{"formula": "ordered Si₀.₅Ge₀.₅", "sg": "P-6m2, no. 187", "case": "+0.75% equibiaxial strain in (10-10)", "xc": "GLLB-SC", "m_e* [mₑ]": 0.33}
{"formula": "C6H2Br2N2O", "sg": "P212121", "xc": "r2SCAN+rVV10", "m_e* [mₑ]": 4.19}
{"formula": "C₄H₆N₂S₂Sn", "sg": "Pmmn, no. 59", "xc": "HSE06+D3", "m_e* [mₑ]": 1.12}
{"formula": "CaTiF6", "sg": "Fm-3m", "case": "+1% biaxial strain in the (001) plane", "xc": "PBEsol", "remark": "doubtful", "m_e* [mₑ]": 4.52}
{"formula": "zirconium trisulfide", "sg": "P2₁/m, no. 11", "case": "-2.25% strain along the [001] axis, no transverse cell relaxation", "xc": "SCAN+rVV10", "m_e* [mₑ]": 0.77}
{"formula": "BaSrAl₂F₁₀", "sg": "C2, no. 5", "case": "using the BaSrGa₂F₁₀ cell parameters", "xc": "LDA", "m_e* [mₑ]": 0.53}
{"formula": "HfSHCl", "sg": "R3m, no. 160", "xc": "HSE06+D3(BJ)", "remark": "doubtful", "m_e* [mₑ]": 0.73}
{"formula": "Li₂Lu₂Pd₂SnSi", "sg": "R3m, no. 160", "case": "using the Li₂Lu₂Pd₂SiGe cell parameters", "xc": "LDA", "m_e* [mₑ]": 0.48}
{"formula": "ScSb₃Se₄Te₂", "sg": "Cm, no. 8", "case": "uniaxially strained by -1% along [010]", "xc": "rev-vdW-DF2", "m_e* [mₑ]": 0.27}
{"formula": "Ga₂SiGeO₆", "sg": "P31m, no. 157", "case": "at 3 gigapascals", "xc": "HSE06", "m_e* [mₑ]": 0.34}
{"formula": "Ag₄Ge₂S₄TeSe", "sg": "Cm, no. 8", "xc": "r2SCAN", "m_e* [mₑ]": 0.14}
{"formula": "C6Br6", "sg": "P21/c", "case": "+1.5% biaxial strain in the (100) plane", "xc": "N12", "m_e* [mₑ]": 0.66}
{"formula": "KInBa₂Br₆", "sg": "R3, no. 146", "xc": "r2SCAN", "m_e* [mₑ]": 1.26}
{"formula": "C₄H₈N₂O₃", "sg": "P2₁, no. 4", "xc": "vdW-DF3-opt1", "m_e* [mₑ]": 2.59}
{"formula": "Cs3Rb2CuSbP", "sg": "R3m", "xc": "revTPSS", "m_e* [mₑ]": 0.22}
{"formula": "rhombohedral perovskite lanthanum gallate", "xc": "HSE06", "m_e* [mₑ]": 0.48}
{"formula": "InGaPAs", "sg": "Pmm2, no. 25", "xc": "r2SCAN", "m_e* [mₑ]": 0.06}
{"formula": "orthorhombic tin selenide", "sg": "Pnma, no. 62", "case": "+3.38% [010]/[001] shear strain", "xc": "OFR2", "m_e* [mₑ]": 0.22}
{"formula": "K₂SnHfSe₄", "sg": "Imma, no. 74", "xc": "BEEF-vdW", "remark": "doubtful", "m_e* [mₑ]": 0.57}
{"formula": "hafnium silicate", "sg": "Cmmm, no. 65", "case": "-2.4% equibiaxial strain in (010)", "xc": "PBEsol", "m_e* [mₑ]": 0.58}
{"formula": "scheelite-type yttrium orthovanadate", "sg": "I4₁/a, no. 88", "xc": "HSE06", "remark": "doubtful", "m_e* [mₑ]": 2.91}
{"formula": "IBr₃", "sg": "P-1, no. 2", "xc": "vdW-DF-cx", "m_e* [mₑ]": 0.51}
{"formula": "ordered Zr₀.₂₅Ti₀.₇₅O₂", "sg": "Pm, no. 6", "case": "uniaxially strained by +1.2% along [010]", "xc": "SG4", "remark": "doubtful", "m_e* [mₑ]": 3.60}
{"formula": "InSiTe3", "case": "sheet, +1.5% biaxial strain in its plane", "xc": "PBEsol", "m_e* [mₑ]": 0.31}
{"formula": "Fr₂KI₃", "sg": "P-3m1, no. 164", "case": "P3m1 configuration, 33% heteroatomic pairs", "xc": "r2SCAN", "m_e* [mₑ]": 0.34}
{"formula": "germanium", "sg": "P4₃2₁2, no. 96", "case": "+1% equibiaxial strain in (001)", "xc": "r2SCAN", "m_e* [mₑ]": 0.09, "experimental value": "unstrained Ge (Fd-3m): electron mass = 0.082 m_e (light electrons (smaller of two masses))"}
{"formula": "C3H9ClSi", "sg": "P21/m", "case": "+1.8% shear strain between [001] and [010]", "xc": "LDA", "m_e* [mₑ]": 0.55}
{"formula": "Mg₂CdI₆", "sg": "C2/m, no. 12", "case": "at 8 gigapascals", "xc": "r2SCAN+D3(BJ)", "m_e* [mₑ]": 0.46}
{"formula": "ordered Si₀.₅Ge₀.₅O₂", "sg": "I-4, no. 82", "case": "+3.6% [100]/[001] shear strain", "xc": "LMBJ", "m_e* [mₑ]": 0.75}
{"formula": "Sr₃Mg₂Ag₂P₄", "sg": "P-3m1, no. 164", "xc": "TASK", "m_e* [mₑ]": 0.47}
{"formula": "sodium hexafluoroaluminate", "sg": "I4/mmm, no. 139", "case": "at 20 gigapascals", "xc": "LDA", "m_e* [mₑ]": 0.59}
{"formula": "ordered ZnS₀.₅Te₀.₅", "sg": "I-42d, no. 122", "xc": "HSE06", "m_e* [mₑ]": 0.15}